With r2SCAN+rVV10, we obtain for Cs2GeI2Br2 (I4/mmm) a mean Bader atomic volume of cesium of 41.4 Å3, a mean Bader atomic volume of germanium of 17.8 Å3, a mean Bader atomic volume of iodine of 44.5 Å3 and a mean Bader atomic volume of bromine of 46.3 Å3.
Calculations on triclinic PbBeCrF6 (P1) with r2SCAN+U yield an in-plane conduction-band effective mass of 2.8 m_e, a DOS effective mass m_d* of the conduction band of 2.3 m_e, a CB effective density of states at room temperature of 9e+19 cm^-3, an energy of the next same-spin conduction band above the lowest conduction band of 0.44 eV, a valence band DOS mass of 28 m_e and a valence band effective density of states N_v at room temperature of 3.8e+21 cm^-3.
With DFT-r2SCAN, we obtain for NaTl-type LiZn an ε_2^inter(0.5 eV) of 40, an ε_2^inter(0.75 eV) of 36, an ε_2^inter(1 eV) of 20, an ε_2^inter(1.25 eV) of 8.2, an ε_2^inter(1.5 eV) of 4.6 and an ε_2^inter(2 eV) of 2.0.
Calculations on the Mössbauer signal from 193Ir nuclei in rhombohedral Zr3MnCo7Ir (R3m) with DFT-r2SCAN yield an Ir isomer shift relative to Ir metal of 1.59 mm/s.
With DFT-r2SCAN, we obtain for orthorhombic Mg3Pt2Sn (Pmc21) a volume per atom of 18.4 A^3/atom.
Calculations on PuRhH4 (Cmcm) with DFT-r2SCAN yield a heat of formation of -0.48 eV/atom.
Calculations on triclinic NaPbP3O9 (P-1) with DFT-HSE06 yield a calculated band-gap energy of 6.15 eV.
With DFT-r2SCAN, we obtain for TaPd4Cu5 (P-1) a DOS at E_F with SOC of 0.40 per eV per atom.